According to ωB97M-V/SMD//B3LYP-D4, the second transition state for cleavage of the Ge–Si bond in the SiGe cluster model Ge(SiH3)(OH)2-SiH3 by OH⁻ in water (4 further explicit waters, etchant at 1 mol/L, associative path; at this point: Ge-Si breaks) has a Wiberg bond order (WBO) of the germanium–silicon bond to the leaving group of 0.20, a central Ge atomic charge (IAO) of 1.24 e and an intrinsic atomic orbital (IAO) charge of the departing silicon of -0.26 e.
According to ωB97M-V/SMD//B3LYP-D4, the transition state in the aqueous oxidation of the Ge-Si bond of GeH2(SiH3)-SiH3 (a cluster model of SiGe) by Br2 (3 further explicit waters, etchant at 1 mol/L, one-step oxidation; at this point: Ge-Br forms, Si-Br forms, Ge-Si breaks and Br-Br breaks) has a Wiberg bond order (WBO) of the germanium–silicon bond to the leaving group of 0.61, a central Ge atomic charge (IAO) of 0.14 e, an intrinsic atomic orbital (IAO) charge of the departing silicon of 0.53 e and a Wiberg bond index of the forming Ge–Br bond of 0.32.